Calculated properties

Compound; Theory; Shortest adsorbate-to-substrate Ti–Si bond distance [Å]; Shortest Ti(adsorbate)–Ti(surface) bond length [Å]; Shortest adsorbate-to-substrate C–Ti bond distance [Å]; Longest Ti-C bond length in the adsorbate [Å]; Longest C-H bond length in the adsorbate [Å]
Ti(CH2)(CH3) on the Si/Ti-terminated C54 TiSi2(131) surface (a < b < c setting); rev-vdW-DF2; 2.54; 2.90; 2.11; 2.21; 1.12